Calculated properties

- PdPtGeSi (space group Pmn21, orthorhombic): PBE (remark: doubtful: it includes the strain energy of another functional's geometry) energy of mixing from Pd2GeSi and Pt2GeSi in the Pmn21 structure -18.93 meV/atom